Calculated properties

a free-standing (001) film of 6 cation layers cut from antipolar orthorhombic (Pbca) Hf0.5Zr0.5O2, indexed on a 10.0 × 5.2 × 5.1 Å cell, Hf and Zr in alternate planes, bare, doped with 2 Gd for Hf and 1 O vacancy per 53 Å² cell, dopants in the second cation layer | r2SCAN+rVV10 (remark: this method missed its lab check; includes a lasting rearrangement of the host; the doped film is only metastable with the dopants in the middle; includes a rearrangement of a face with the dopants in the middle) | dopant segregation energy relative to the middle of the slab (negative = favorable) -0.637 eV per Gd
MoSi2 (space group I4/mmm), point defect Mo_Si | PBEsol + dilute-defect thermodynamics with r2SCAN vibrations (remark: not checked against measurements; may not be converged with the cell's size) | log10 of the equilibrium defect concentration per lattice site at 400 °C in the stoichiometric crystal -33.1 | base-10 logarithm of the equilibrium number of defects per lattice site at 400 °C in off-stoichiometric material with 0.2 at.% excess molybdenum -2.7 | base-10 logarithm of the equilibrium number of defects per lattice site at 400 °C in off-stoichiometric material with 0.2 at.% excess silicon -54.9
reaction Si2H6* → 2 SiH3* on Si-terminated PtSi(011) (axes b < a < c) precovered with 15.8 Si per nm², supercell area of 1.58 nm² | r2SCAN+rVV10//rev-vdW-DF2 (remark: not checked against measurements; the surface itself rearranges; the layer rearranges into a lower form than its reference; the search may have missed a lower arrangement of the layer) | ΔrE for separately adsorbed species -1.40 eV
Ge (space group Fd-3m), ordered alloy formed by replacing 1 out of every 16 Ge atoms with In, Ge15In (F-43m), uncharged cell, stretched in the [111] direction with all other strains free to relax | DFT (r2SCAN) | true tensile stress at 15% strain 12.6 GPa | true tensile stress at 17.5% strain 12.8 GPa | true tensile stress at 20% strain 12.4 GPa
H elimination from adsorbed SiH3CH3 to adsorbed SiH2CH3 on Si-terminated CoSi2(111) carrying 3.4 EtCp/nm², supercell area of 1.49 nm² | harmonic transition-state theory on RPBE//rev-vdW-DF2 (remark: the layer has a lower arrangement that the search missed; the barrier may be too high, as the path starts above the reactants' lowest state) | decadic logarithm of the reactive sticking coefficient at 300 °C in the absence of blocking by the layer -23.1
an extra Co atom in amorphous GeS2, charge 0, mean over cells | r2SCAN+rVV10 on r2SCAN geometries (remark: not checked against measurements; a learned potential made the glass; charge or spin leaves the guest in some cells; an electronic state is unsure; the guest binds to a flaw of the glass in some cells) | migration barrier over 10 Å from the lowest-energy site 1.76 eV
wurtzite GaN (space group P63mc), Fe on Ga's site next to S on N's site, charge +1, spin 5/2, about C3v symmetry, nucleus: Fe with 3 N at 1.93 Å and 1 S at 2.29 Å, part of the defect and with the most spin | hybrid DFT (HSE06) (remark: transition-metal guests' couplings missed their lab check; the orbital term is left out, and may be large) | ⁵⁷Fe hyperfine principal value of smallest magnitude -8.48 MHz | principal value of A(⁵⁷Fe) with the middle absolute value -8.48 MHz | largest-magnitude principal component of A(⁵⁷Fe) -9.08 MHz | core polarisation contribution to the ⁵⁷Fe Fermi contact coupling -26.7 MHz
C (space group Fd-3m), Sr on C's site, charge +1, 3 unpaired electrons, no free-carrier scattering, 1e20 defects/cm³ | HSE06 (partly with r2SCAN force constants) + T-matrix and Boltzmann transport (remark: the same calculation in r2SCAN missed its lab check on dopants that give free carriers; leaves out scattering by the defect's spin or reorientation; from a small supercell, whose images affect the defect strongly) | 200 K lattice thermal conductivity 591 W m⁻¹ K⁻¹ | 400 K lattice thermal conductivity 417 W m⁻¹ K⁻¹ | 600 K lattice thermal conductivity 386 W m⁻¹ K⁻¹